Computed values

RPBE on r2SCAN geometries run on orthorhombic Mo2C (space group Pbcn), vacancy-mediated migration of palladium, substituting for Mo, with an Mo vacancy partner, cell setting a < c < b (remark: not checked against measurements) finished: E_b(solute–vacancy), with E_b > 0 for attraction = 0.43 eV
RPBE on r2SCAN geometries run on cubic NbC (space group Fm-3m), vacancy-mediated migration of gold, replacing niobium, with a niobium-site vacancy as its partner (remark: not checked against measurements; the ideal crystal is unstable in this method; the host rearranges differently round the pair and the lone vacancy) finished: E_b(solute–vacancy), with E_b > 0 for attraction = 1.31 eV
PBEsol on r2SCAN geometries run on cubic OsAl (space group Pm-3m), vacancy-mediated migration of iridium, replacing osmium, with an osmium-site vacancy as its partner (remark: not checked against measurements) finished: E_b(solute–vacancy), with E_b > 0 for attraction = 0.09 eV
r²SCAN run on cubic ZrC (space group Fm-3m), vacancy-mediated migration of indium, replacing carbon, with a carbon-site vacancy as its partner (remark: not checked against measurements) finished: E_b(solute–vacancy), with E_b > 0 for attraction = 0.08 eV
optB86b-vdW on r2SCAN geometries run on orthorhombic TiSi (space group Pnma), vacancy-mediated migration of aluminum, on the Si site, paired with a V_Si, axes b < c < a (remark: not checked against measurements) finished: E_b(solute–vacancy), with E_b > 0 for attraction = -0.02 eV
optB86b-vdW on r2SCAN geometries run on orthorhombic NiSi (space group Pnma), vacancy-mediated migration of rhodium, Ni sublattice, paired with V_Ni, lattice parameters b < a < c (remark: not checked against measurements) finished: E_b(solute–vacancy), with E_b > 0 for attraction = 0.04 eV
RPBE on r2SCAN geometries run on hexagonal TaN (space group P-6m2), vacancy-mediated migration of rhodium, replacing nitrogen, with a nitrogen-site vacancy as its partner (remark: not checked against measurements) finished: E_b(solute–vacancy), with E_b > 0 for attraction = 1.06 eV
optB86b-vdW on r2SCAN geometries run on hexagonal Pd2Si (space group P-62m), vacancy-mediated migration of cadmium, replacing palladium, with a palladium-site vacancy as its partner (remark: not checked against measurements) finished: E_b(solute–vacancy), with E_b > 0 for attraction = 0.13 eV
optB86b-vdW on r2SCAN geometries run on hexagonal WC (space group P-6m2), vacancy-mediated migration of germanium, replacing carbon, with a carbon-site vacancy as its partner (remark: not checked against measurements) finished: E_b(solute–vacancy), with E_b > 0 for attraction = 0.22 eV
r²SCAN run on cubic IrAl (space group Pm-3m), vacancy-mediated migration of platinum, replacing aluminum, with an aluminum-site vacancy as its partner (remark: not checked against measurements; the ideal crystal is unstable in this method; may not be converged with the cell's size) finished: E_b(solute–vacancy), with E_b > 0 for attraction = -0.25 eV
RPBE on r2SCAN geometries run on trigonal Ni2Al3 (space group P-3m1), vacancy-mediated migration of iridium, replacing aluminum, with an aluminum-site vacancy as its partner (remark: not checked against measurements; the host rearranges differently round the pair and the lone vacancy; in the lowest pair an atom of Ni has filled the Al vacancy and left its own site empty) finished: E_b(solute–vacancy), with E_b > 0 for attraction = 0.40 eV
optB86b-vdW on r2SCAN geometries run on tetragonal Nb4N3 (space group I4/mmm), vacancy-mediated migration of molybdenum, replacing niobium, with a niobium-site vacancy as its partner (remark: not checked against measurements) finished: E_b(solute–vacancy), with E_b > 0 for attraction = 0.00 eV
PBEsol on r2SCAN geometries run on cubic RuSi (space group Pm-3m), vacancy-mediated migration of germanium, replacing silicon, with a silicon-site vacancy as its partner (remark: not checked against measurements) finished: E_b(solute–vacancy), with E_b > 0 for attraction = 0.06 eV
PBEsol on r2SCAN geometries run on NbN (space group P-6m2), Fe migration by the vacancy mechanism, on Nb's site, paired with a vacancy of Nb (remark: not checked against measurements) finished: E_b(solute–vacancy), with E_b > 0 for attraction = 0.08 eV
RPBE on r2SCAN geometries run on hexagonal Ti2AlC (space group P6_3/mmc), vacancy-mediated migration of chromium, replacing aluminum, with an aluminum-site vacancy as its partner (remark: not checked against measurements) finished: E_b(solute–vacancy), with E_b > 0 for attraction = 0.05 eV
PBEsol on r2SCAN geometries run on cubic TaC (space group Fm-3m), vacancy-mediated migration of beryllium, replacing carbon, with a carbon-site vacancy as its partner (remark: not checked against measurements) finished: E_b(solute–vacancy), with E_b > 0 for attraction = 0.02 eV
RPBE on r2SCAN geometries run on hexagonal MoC (space group P-6m2), vacancy-mediated migration of palladium, replacing carbon, with a carbon-site vacancy as its partner (remark: not checked against measurements; the host rearranges differently round the pair and the lone vacancy) finished: E_b(solute–vacancy), with E_b > 0 for attraction = 0.72 eV
PBEsol on r2SCAN geometries run on orthorhombic ZrSi2 (space group Cmcm), vacancy-mediated migration of platinum, on Si's site, paired with a Si vacancy, axes c < a < b (remark: not checked against measurements) finished: E_b(solute–vacancy), with E_b > 0 for attraction = -0.25 eV
optB86b-vdW on r2SCAN geometries run on tetragonal IrO2 (space group P4_2/mnm), vacancy-mediated migration of zinc, replacing iridium, with an iridium-site vacancy as its partner (remark: not checked against measurements; a structure wasn't relaxed in its final electronic state) finished: E_b(solute–vacancy), with E_b > 0 for attraction = 0.01 eV
RPBE on r2SCAN geometries run on HfC (space group Fm-3m), Re migration by the vacancy mechanism, on Hf's site, paired with a vacancy of Hf (remark: not checked against measurements) finished: E_b(solute–vacancy), with E_b > 0 for attraction = 1.14 eV
PBEsol on r2SCAN geometries run on hexagonal MoP (space group P-6m2), vacancy-mediated migration of iridium, replacing phosphorus, with a phosphorus-site vacancy as its partner (remark: not checked against measurements; the host rearranges differently round the pair and the lone vacancy) finished: E_b(solute–vacancy), with E_b > 0 for attraction = 0.51 eV
PBEsol on r2SCAN geometries run on cubic RuTi (space group Pm-3m), vacancy-mediated migration of nickel, replacing ruthenium, with a ruthenium-site vacancy as its partner (remark: not checked against measurements) finished: E_b(solute–vacancy), with E_b > 0 for attraction = 0.12 eV
PBEsol on r2SCAN geometries run on tetragonal MoSi2 (space group I4/mmm), vacancy-mediated migration of palladium, replacing silicon, with a silicon-site vacancy as its partner (remark: not checked against measurements; may not be converged with the cell's size) finished: E_b(solute–vacancy), with E_b > 0 for attraction = 0.02 eV
RPBE on r2SCAN geometries run on tetragonal CuAl2 (space group I4/mcm), vacancy-mediated migration of cobalt, Co substituting for Al together with an Al vacancy as the initial state, whose lowest-energy solute-vacancy complex places Co on an Cu site (remark: not checked against measurements; the host rearranges differently round the pair and the lone vacancy) finished: E_b(solute–vacancy), with E_b > 0 for attraction = 0.56 eV
RPBE on r2SCAN geometries run on cubic ScAl (space group Pm-3m), vacancy-mediated migration of chromium, replacing scandium, with a scandium-site vacancy as its partner (remark: not checked against measurements) finished: E_b(solute–vacancy), with E_b > 0 for attraction = 0.09 eV
RPBE on r2SCAN geometries run on cubic Al3Sc (space group Pm-3m), vacancy-mediated migration of antimony, replacing aluminum, with an aluminum-site vacancy as its partner (remark: not checked against measurements) finished: E_b(solute–vacancy), with E_b > 0 for attraction = 0.46 eV
PBEsol on r2SCAN geometries run on cubic AuAl2 (space group Fm-3m), vacancy-mediated migration of iridium, replacing aluminum, with an aluminum-site vacancy as its partner (remark: not checked against measurements) finished: E_b(solute–vacancy), with E_b > 0 for attraction = 1.35 eV